Relaxed structures from a DFT study of SiH2Cl adsorbed on Si-terminated MnP-type RhSi(011) (axes b < a < c) precovered with 10.1 F per nm²

They can include metastable forms and reference structures, such as a clean host or a free molecule. Learned potentials proposed many of the starting structures, and made any amorphous part.

A slab (ClF16H2Rh48Si49), relaxed in rev-vdW-DF2 with the first 48 atoms held:
116
Lattice="13.2151 0 0 -5.5688 11.9845 0 0 0 22.5" pbc="T T F"
Si 12.645 1.027 6
Si 5.431 1.414 6
Si 7.949 4.023 6
Si 0.735 4.41 6
Si 3.253 7.019 6
Si 9.255 7.406 6
Si -1.443 10.016 6
Si 4.559 10.403 6
Rh 10.353 0.718 6.726
Rh 1.421 2.201 6.726
Rh 5.657 3.714 6.726
Rh 9.94 5.197 6.726
Rh 0.961 6.71 6.726
Rh 5.244 8.194 6.726
Rh -3.735 9.707 6.726
Rh 0.548 11.19 6.726
Rh 3.475 0.243 6.992
Rh 7.711 1.756 6.992
Rh -1.221 3.239 6.992
Rh 3.015 4.752 6.992
Rh 7.298 6.235 6.992
Rh -1.681 7.748 6.992
Rh 2.602 9.231 6.992
Rh 6.838 10.744 6.992
Si 3.701 2.543 7.718
Si 9.702 2.93 7.718
Si -0.995 5.539 7.718
Si 5.006 5.926 7.718
Si 7.524 8.535 7.718
Si 0.31 8.922 7.718
Si 2.828 11.531 7.718
Si -4.386 11.918 7.718
Si 0.161 2.173 8.795
Si 6.162 2.559 8.795
Si 8.68 5.169 8.795
Si 1.466 5.556 8.795
Si 3.984 8.165 8.795
Si -3.23 8.552 8.795
Si -0.712 11.161 8.795
Si 5.289 11.548 8.795
Rh 6.848 0.35 9.521
Rh 11.084 1.863 9.521
Rh 2.152 3.346 9.521
Rh 6.388 4.859 9.521
Rh -2.544 6.343 9.521
Rh 1.692 7.856 9.521
Rh 5.975 9.339 9.521
Rh -3.004 10.852 9.521
Rh 4.216 1.389 9.727
Rh -0.494 4.359 9.738
Rh 8.061 7.378 9.719
Rh -0.958 8.9 9.744
Rh 8.445 2.921 9.769
Rh 3.333 10.36 9.757
Rh 7.588 11.937 9.805
Rh 3.771 5.955 9.865
Si 5.803 7.076 10.446
Si 9.129 0.701 10.487
Si 1.961 1.101 10.513
Si 10.447 4.096 10.512
Si -0.259 6.683 10.491
Si 8.262 9.698 10.506
Si 1.043 10.1 10.507
Si 4.437 3.701 10.556
Si 5.49 0.564 11.626
Si 0.812 3.408 11.623
Si 6.914 3.687 11.575
Si 9.422 6.344 11.642
Si 4.734 9.443 11.592
Si -2.373 9.764 11.619
Si 11.671 0.728 11.654
Si 2.22 6.656 11.668
Rh 3.213 0.027 12.21
Rh 7.633 1.439 12.219
Rh 11.754 3.034 12.15
Rh 2.815 4.389 12.194
Rh 7.082 6.112 12.187
Rh -1.76 7.498 12.225
Rh 2.359 8.95 12.244
Rh 6.762 10.39 12.229
Rh 0.689 1.176 12.417
Rh 9.078 4.041 12.399
Rh 8.897 8.611 12.446
Rh 0.286 5.716 12.492
Rh 4.491 7.214 12.476
Rh -0.145 10.224 12.483
Rh 4.177 11.684 12.46
Rh 5.04 2.834 12.61
Si 0.393 8.007 13.322
Si 6.73 8.183 13.331
Si -3.714 10.643 13.698
Si 9.462 1.772 13.752
Si 5.993 4.75 13.821
Si 1.177 11.788 13.781
H 4.69 7.621 14.058
F 10.988 2.369 14.18
Si 2.527 3.468 14.314
F 9.874 5.191 14.316
Si -2.142 6.339 14.251
Si 3.485 8.901 14.256
F 1.366 2.274 14.393
H 4.5 9.994 14.474
F -4.984 11.365 14.458
F -0.92 5.366 14.728
F 5.762 0.515 14.842
F 2.189 11.044 14.833
F 3.786 2.603 14.883
F 7.061 4.119 14.855
F 4.907 5.363 14.856
F 0.321 7.985 14.932
F 6.686 8.283 14.944
F -2.837 10.171 14.961
F 8.924 1.665 15.259
F 2.094 4.429 15.509
F -2.508 7.231 15.514
Cl 3.039 8.148 16.097

A slab (ClF16H2Rh48Si49), relaxed in rev-vdW-DF2 with the first 48 atoms held:
116
Lattice="13.2151 0 0 -5.5688 11.9845 0 0 0 22.5" pbc="T T F"
Si 12.645 1.027 6
Si 5.431 1.414 6
Si 7.949 4.023 6
Si 0.735 4.41 6
Si 3.253 7.019 6
Si 9.255 7.406 6
Si -1.443 10.016 6
Si 4.559 10.403 6
Rh 10.353 0.718 6.726
Rh 1.421 2.201 6.726
Rh 5.657 3.714 6.726
Rh 9.94 5.197 6.726
Rh 0.961 6.71 6.726
Rh 5.244 8.194 6.726
Rh -3.735 9.707 6.726
Rh 0.548 11.19 6.726
Rh 3.475 0.243 6.992
Rh 7.711 1.756 6.992
Rh -1.221 3.239 6.992
Rh 3.015 4.752 6.992
Rh 7.298 6.235 6.992
Rh -1.681 7.748 6.992
Rh 2.602 9.231 6.992
Rh 6.838 10.744 6.992
Si 3.701 2.543 7.718
Si 9.702 2.93 7.718
Si -0.995 5.539 7.718
Si 5.006 5.926 7.718
Si 7.524 8.535 7.718
Si 0.31 8.922 7.718
Si 2.828 11.531 7.718
Si -4.386 11.918 7.718
Si 0.161 2.173 8.795
Si 6.162 2.559 8.795
Si 8.68 5.169 8.795
Si 1.466 5.556 8.795
Si 3.984 8.165 8.795
Si -3.23 8.552 8.795
Si -0.712 11.161 8.795
Si 5.289 11.548 8.795
Rh 6.848 0.35 9.521
Rh 11.084 1.863 9.521
Rh 2.152 3.346 9.521
Rh 6.388 4.859 9.521
Rh -2.544 6.343 9.521
Rh 1.692 7.856 9.521
Rh 5.975 9.339 9.521
Rh -3.004 10.852 9.521
Rh 4.215 1.369 9.731
Rh -0.474 4.375 9.748
Rh 8.056 7.408 9.735
Rh -0.966 8.903 9.745
Rh 3.35 10.365 9.729
Rh 8.454 2.929 9.755
Rh 3.75 5.924 9.797
Rh 7.577 11.928 9.812
Si 9.133 0.698 10.472
Si 1.955 1.108 10.502
Si 4.404 3.708 10.453
Si 10.462 4.09 10.5
Si -0.259 6.683 10.508
Si 5.728 7.11 10.504
Si 8.262 9.71 10.532
Si 1.067 10.063 10.495
Si 5.543 0.405 11.601
Si 11.661 0.705 11.646
Si 6.964 3.703 11.601
Si 9.449 6.334 11.627
Si 2.258 6.744 11.616
Si 0.881 3.445 11.659
Si 4.685 9.356 11.652
Si -2.487 9.745 11.656
Rh 11.78 3.022 12.119
Rh 7.091 6.097 12.099
Rh 7.633 1.443 12.172
Rh -1.731 7.491 12.246
Rh 2.366 9.011 12.185
Rh 6.697 10.408 12.171
Rh 3.207 0.129 12.296
Rh 0.68 1.206 12.383
Rh 4.996 2.598 12.356
Rh 9.117 4.027 12.411
Rh 2.96 4.48 12.422
Rh 8.772 8.446 12.419
Rh -0.214 10.172 12.421
Rh 0.383 5.738 12.516
Rh 4.162 11.718 12.453
Rh 4.51 7.036 12.687
Si 5.4 4.816 13.248
Si 0.413 8.061 13.332
Si 2.884 2.319 13.649
Si 9.502 1.822 13.703
Si 6.626 7.856 13.71
Si 1.381 11.589 13.654
F 11.042 2.343 14.176
H 3.8 7.279 14.237
F 6.337 9.444 14.207
Si -3.391 11.235 14.241
F 9.895 5.171 14.317
Si -2.115 6.317 14.253
F -3.716 9.611 14.337
Si 2.903 5.787 14.39
F 2.59 10.762 14.412
F 1.476 2.333 14.514
F -4.922 11.733 14.529
F 5.918 4.553 14.746
F -0.893 5.357 14.753
H 1.641 6.462 14.769
F 6.141 0.177 14.914
F 3.908 2.18 14.898
F 0.369 8.209 14.945
F 8.904 1.736 15.19
F 6.957 7.279 15.17
F -2.478 7.22 15.512
F -2.606 11.474 15.601
Cl 3.465 5.054 16.226

A slab (ClF16H2Rh48Si49), relaxed in rev-vdW-DF2 with the first 48 atoms held:
116
Lattice="13.2151 0 0 -5.5688 11.9845 0 0 0 22.5" pbc="T T F"
Si 12.645 1.027 6
Si 5.431 1.414 6
Si 7.949 4.023 6
Si 0.735 4.41 6
Si 3.253 7.019 6
Si 9.255 7.406 6
Si -1.443 10.016 6
Si 4.559 10.403 6
Rh 10.353 0.718 6.726
Rh 1.421 2.201 6.726
Rh 5.657 3.714 6.726
Rh 9.94 5.197 6.726
Rh 0.961 6.71 6.726
Rh 5.244 8.194 6.726
Rh -3.735 9.707 6.726
Rh 0.548 11.19 6.726
Rh 3.475 0.243 6.992
Rh 7.711 1.756 6.992
Rh -1.221 3.239 6.992
Rh 3.015 4.752 6.992
Rh 7.298 6.235 6.992
Rh -1.681 7.748 6.992
Rh 2.602 9.231 6.992
Rh 6.838 10.744 6.992
Si 3.701 2.543 7.718
Si 9.702 2.93 7.718
Si -0.995 5.539 7.718
Si 5.006 5.926 7.718
Si 7.524 8.535 7.718
Si 0.31 8.922 7.718
Si 2.828 11.531 7.718
Si -4.386 11.918 7.718
Si 0.161 2.173 8.795
Si 6.162 2.559 8.795
Si 8.68 5.169 8.795
Si 1.466 5.556 8.795
Si 3.984 8.165 8.795
Si -3.23 8.552 8.795
Si -0.712 11.161 8.795
Si 5.289 11.548 8.795
Rh 6.848 0.35 9.521
Rh 11.084 1.863 9.521
Rh 2.152 3.346 9.521
Rh 6.388 4.859 9.521
Rh -2.544 6.343 9.521
Rh 1.692 7.856 9.521
Rh 5.975 9.339 9.521
Rh -3.004 10.852 9.521
Rh 4.203 1.384 9.718
Rh -0.493 4.362 9.745
Rh 8.061 7.374 9.714
Rh 8.447 2.92 9.779
Rh 3.75 5.923 9.811
Rh -0.953 8.905 9.755
Rh 3.349 10.389 9.776
Rh 7.583 11.926 9.795
Si 5.789 7.063 10.419
Si 9.145 0.713 10.517
Si 1.946 1.105 10.506
Si 4.43 3.702 10.545
Si 10.451 4.097 10.512
Si -0.261 6.687 10.495
Si 8.257 9.693 10.51
Si 1.049 10.096 10.523
Si 5.452 0.541 11.565
Si 11.653 0.701 11.638
Si 0.812 3.401 11.624
Si 6.915 3.686 11.578
Si 4.724 9.365 11.59
Si -2.399 9.741 11.62
Si 9.438 6.351 11.652
Si 2.226 6.682 11.686
Rh 11.745 3.009 12.149
Rh 3.191 0.008 12.202
Rh 7.596 1.435 12.216
Rh 2.814 4.395 12.184
Rh 7.093 6.096 12.162
Rh 2.385 9.026 12.249
Rh 6.727 10.356 12.217
Rh -1.74 7.505 12.255
Rh 0.672 1.168 12.41
Rh 9.087 4.036 12.4
Rh 4.508 7.162 12.401
Rh 0.288 5.703 12.483
Rh 8.866 8.6 12.451
Rh -0.181 10.21 12.499
Rh 5.029 2.828 12.593
Rh 4.13 11.557 12.569
Si 0.476 7.986 13.324
Si 6.655 8.147 13.344
Si 9.407 1.749 13.74
Si -3.743 10.631 13.694
Si 0.941 11.932 13.732
Si 5.95 4.768 13.791
H 4.764 7.881 13.805
F 10.951 2.289 14.166
Si 3.177 9.984 14.184
H 4.53 11.119 14.163
Si 2.516 3.476 14.302
F 9.884 5.194 14.332
Si -2.112 6.319 14.262
F 1.373 2.261 14.379
F -5.026 11.368 14.425
F -0.901 5.321 14.718
F 4.851 5.441 14.775
F 5.662 0.565 14.944
F 3.778 2.642 14.905
F 6.977 4.14 14.867
F 0.572 7.934 14.936
F 6.717 8.228 14.957
F -2.888 10.175 14.977
F 1.982 11.025 14.972
F 8.869 1.638 15.251
F 2.046 4.439 15.482
F -2.428 7.212 15.539
Cl 3.76 9.034 15.896

A slab (ClF16H2Rh48Si49), relaxed in rev-vdW-DF2 with the first 48 atoms held:
116
Lattice="13.2151 0 0 -5.5688 11.9845 0 0 0 22.5" pbc="T T F"
Si 12.645 1.027 6
Si 5.431 1.414 6
Si 7.949 4.023 6
Si 0.735 4.41 6
Si 3.253 7.019 6
Si 9.255 7.406 6
Si -1.443 10.016 6
Si 4.559 10.403 6
Rh 10.353 0.718 6.726
Rh 1.421 2.201 6.726
Rh 5.657 3.714 6.726
Rh 9.94 5.197 6.726
Rh 0.961 6.71 6.726
Rh 5.244 8.194 6.726
Rh -3.735 9.707 6.726
Rh 0.548 11.19 6.726
Rh 3.475 0.243 6.992
Rh 7.711 1.756 6.992
Rh -1.221 3.239 6.992
Rh 3.015 4.752 6.992
Rh 7.298 6.235 6.992
Rh -1.681 7.748 6.992
Rh 2.602 9.231 6.992
Rh 6.838 10.744 6.992
Si 3.701 2.543 7.718
Si 9.702 2.93 7.718
Si -0.995 5.539 7.718
Si 5.006 5.926 7.718
Si 7.524 8.535 7.718
Si 0.31 8.922 7.718
Si 2.828 11.531 7.718
Si -4.386 11.918 7.718
Si 0.161 2.173 8.795
Si 6.162 2.559 8.795
Si 8.68 5.169 8.795
Si 1.466 5.556 8.795
Si 3.984 8.165 8.795
Si -3.23 8.552 8.795
Si -0.712 11.161 8.795
Si 5.289 11.548 8.795
Rh 6.848 0.35 9.521
Rh 11.084 1.863 9.521
Rh 2.152 3.346 9.521
Rh 6.388 4.859 9.521
Rh -2.544 6.343 9.521
Rh 1.692 7.856 9.521
Rh 5.975 9.339 9.521
Rh -3.004 10.852 9.521
Rh 4.222 1.382 9.721
Rh -0.487 4.367 9.747
Rh 3.72 5.887 9.748
Rh 8.052 7.381 9.715
Rh -0.956 8.891 9.739
Rh 8.449 2.943 9.757
Rh 3.386 10.435 9.836
Rh 7.583 11.899 9.832
Si 9.112 0.758 10.448
Si 5.741 7.073 10.449
Si 1.959 1.107 10.49
Si 4.429 3.702 10.541
Si 10.456 4.112 10.509
Si -0.256 6.687 10.503
Si 8.258 9.68 10.549
Si 1.059 10.076 10.515
Si 5.509 0.528 11.636
Si 11.704 0.717 11.619
Si 0.819 3.396 11.636
Si 6.91 3.695 11.585
Si 9.447 6.401 11.644
Si 4.69 9.326 11.643
Si -2.393 9.725 11.576
Si 2.288 6.693 11.702
Rh 11.74 3.004 12.144
Rh 7.121 6.105 12.141
Rh 7.656 1.43 12.204
Rh 2.822 4.394 12.194
Rh 2.358 8.999 12.18
Rh -2.324 11.976 12.157
Rh -1.731 7.508 12.269
Rh 0.701 1.15 12.404
Rh 9.077 4.069 12.389
Rh 4.589 7.135 12.428
Rh 6.646 10.363 12.382
Rh 0.328 5.723 12.482
Rh 8.873 8.631 12.518
Rh -0.157 10.175 12.479
Rh 4.181 11.64 12.516
Rh 5.034 2.824 12.58
Si 0.477 7.996 13.349
Si 6.635 8.105 13.374
Si 5.835 4.832 13.73
Si 1.232 11.69 13.747
Si 9.294 2.014 13.798
Si -3.449 10.558 13.755
H 9.951 0.21 14.048
F 10.891 2.388 14.193
Si 2.52 3.442 14.305
F 9.851 5.229 14.326
Si -2.093 6.299 14.262
F 1.378 2.229 14.374
Si 5.506 10.67 14.394
F 4.702 5.583 14.641
F -4.514 11.408 14.631
F -0.918 5.247 14.686
F 2.293 10.912 14.704
F 5.867 0.414 14.853
F 3.789 2.603 14.89
F 6.812 4.277 14.886
F 0.641 7.912 14.948
F -2.466 9.998 14.9
F 6.651 8.028 14.995
H 4.592 9.66 14.993
F 8.736 1.992 15.297
F 2.056 4.392 15.496
F -2.361 7.171 15.564
Cl 6.15 11.792 15.982
